We ran rVV10 on I₆Mg₂Mn (#12) (constrained to the Mg₂CaI₆ lattice) (remark: without LO-TO splitting) and found that its highest zone-center phonon is 222 cm-1.